Calculated properties

monoclinic Pb2Sn2Te2SSe in Cm; LDA (remark: doubtful: it includes the strain energy of another functional's geometry); energy of mixing from Pb2Sn2S3Se and Pb2Sn2Te3Se in the Cm structure: 22.48 meV/atom